Formula  Space group  Theory  Result
monoclinic AlB5N3P3  C2  GFN1-xTB (tight binding)  effective mass of electrons 0.73 m₀
trigonal tantalum heminitride  P-3m1  DFT-PBEsol  volume per atom 13.2 Å³/atom